V4SnC2S in P-6m2, hexagonal by r²SCAN (remark: metallic, and in good metals electrons carry most of the heat) -> bulk modulus divided by modulus of rigidity 1.76, v_l 6.72 km/s, transverse elastic wave velocity v_t 3.82 km/s, mean sound speed 4.25 km/s, Debye temp. 547 K, minimum lattice thermal conductivity κ_min 1.5 W m-1 K-1
Ti5Zn3 in P4/mmm by r²SCAN (remark: metallic, and in good metals electrons carry most of the heat) -> bulk modulus divided by modulus of rigidity 2.24, v_l 5.81 km/s, transverse elastic wave velocity v_t 3.07 km/s, mean sound speed 3.43 km/s, Debye temp. 406 K, minimum lattice thermal conductivity κ_min 1.1 W m-1 K-1